DFT results

When ZnSiP2 (I-42d) is measured, the band gap is 2.14 eV (124 K, pseudodirect or indirect, weak, E perpendicular to c, possibly defect-related, absorption). According to HSE, ZnSiP2 [Fdd2, no. 43] has a calculated bandgap of 2.03 eV.

According to optB88-vdW, a (100) film of ZrIrSi (about 13 Å thick) has a calculated bandgap of 0.00 eV.

At the HSE12s level, the MoPd2Au2 (10-10) surface [P-3m1, no. 164] (t_film = 9.7 Å) shows a calculated bandgap of 0.00 eV.

At the BEEF-vdW level, Ti2NbRu3 [P4/mmm, no. 123] shows a calculated bandgap of 0.00 eV.

At the HSE level, the Mg2Rh3Ge2 (10-11) surface [R-3m, no. 166] (t_film = 3.6 Å) shows a calculated bandgap of 0.00 eV.

At the HSE level, the Fe5CoNi4 (110) surface [P4/mmm, no. 123] (t_film = 5.2 Å) shows a calculated bandgap of 0.00 eV.

At the HSE level, the Pt4Ag5 (100) surface [I4/mmm, no. 139] (t_film = 8.5 Å) shows a calculated bandgap of 0.00 eV.

According to r²SCAN, Zr4Ti3SnO16 [Pmm2, no. 25] has a calculated bandgap of 2.28 eV.

At the HSE level, Zr2TaAu2 [I4/mmm, no. 139] shows a calculated bandgap of 0.00 eV.

According to GW (G0W0 from r2SCAN), a nanosheet of Sc2O2ClBr [Pmm2, no. 25] (2-layer-thick film) has a calculated bandgap of 6.72 eV.

According to GGA-PBEsol, YNbIr2Sb2 [Pmn21, no. 31] has a calculated bandgap of 0.59 eV.

At the BEEF-vdW level, the Sr3BeN2O (110) surface [P4/mmm, no. 123] (t_film = 10.6 Å) shows a calculated bandgap of 0.74 eV.

According to HSEsol, the Co2Pt (100) surface [C2/m, no. 12] (t_film = 15.4 Å) has a calculated bandgap of 0.00 eV.

At the HSE level, Zr5TiZn6 [Cmmm, no. 65] shows a calculated bandgap of 0.00 eV.

At the HSE level, the Sr2Ag2In (100) surface [C2/c, no. 15] (t_film = 10.3 Å) shows a calculated bandgap of 0.00 eV.

In experiments on CuI (sphalerite, F-43m), the band gap is 2.95 eV (298 K, direct). At the HSE06+D3 level, CuI [P-3m1, no. 164] shows a calculated bandgap of 2.94 eV.

According to HSE, CaMgZnGe2 [F222, no. 22] has a calculated bandgap of 0.00 eV.

According to HSE12, BeHgS2 [R3m, no. 160] has a calculated bandgap of 2.22 eV.

According to HSE, the (100) surface of Ra2MgF6 [I4/mmm] (8.2 Å film) has a calculated bandgap of 7.27 eV.

At the HSE level, the (001) surface of Hf2TaGe6 [C222] (13.8 Å film) shows a calculated bandgap of 0.00 eV.

At the rev-vdW-DF2 level, Li2IrBr5Cl [P1, no. 1] shows a calculated bandgap of 0.00 eV.

According to GGA-PBEsol, MgZn2NiO4 [Cmmm, no. 65] has a calculated bandgap of 1.00 eV.

At the MS-B86bl level, RbDyO2 [R-3m, no. 166] shows a calculated bandgap of 0.00 eV.

According to r²SCAN, the YNiCuSi2 (100) surface [I-4m2, no. 119] (t_film = 9.8 Å) has a calculated bandgap of 0.00 eV.